Formula & System & Theory & Remark & Result \\
\hline
interstitial In near the interface of amorphous HfO2 on amorphous InGaZn4O7 & 0.4 Å into the amorphous HfO2 from interface 1, bonded to 4 O at charge +3, bonded to 3 O at charge +1 & TASK & one site in one model; one charge is only metastable; includes a wider rearrangement of the stack; the defect moves or rebonds away from this site; not converged with the cell's size; its depth differs with its charge; the same calculation in HSE06 missed its lab check & (+3/+2) charge transition level above the VBM of amorphous InGaZn$_4$O$_7$ 3.36 eV; (+3/+1) charge transition level above the VBM of amorphous InGaZn$_4$O$_7$ 2.77 eV \\
substitutional Sn on an Zn site near the amorphous Al$_2$O$_3$/amorphous InGaZn$_4$O$_7$ interface & distance to interface 2 = 2.7 Å, in a-InGaZn$_4$O$_7$, O coordination number 4 & DFT-HSE06 & one site in one model; a metastable level; the glass itself may hold the carrier; not converged with the cell's size; this method missed its lab check & (+1/0) charge transition level above the VBM of amorphous InGaZn$_4$O$_7$ 1.52 eV; E$_C$ − E$_t$ (+1/0, a-InGaZn$_4$O$_7$) 0.95 eV; (+1/0) charge transition level above the VBM of amorphous Al$_2$O$_3$ 1.70 eV; E$_C$ − E$_t$ (+1/0, a-Al$_2$O$_3$) 3.74 eV \\